Simulation summary

- C₄PaTh₃ [C2/m, No. 12]: PBEsol mean atomic volume 17.9 Å³/atom
- Al₄FeMnN₆ [R3m, No. 160]: r2SCAN mean atomic volume 10.6 Å³/atom
- N₅TaTi₄ [C2/m, No. 12]: r2SCAN mean atomic volume 9.7 Å³/atom
- AlN [P6₃mc, No. 186]: r2SCAN mean atomic volume 15.4 Å³/atom